Computed values

[DFT (PBE)] nickel disilicide (NiSi2) [Fm-3m], (110) facet, 9.6 Å film: mean distance to the closest neighbouring atom = 2.327 angstrom, film thickness t from the outermost nuclear positions = 7.792 angstrom, minimum interatomic distance = 2.286 angstrom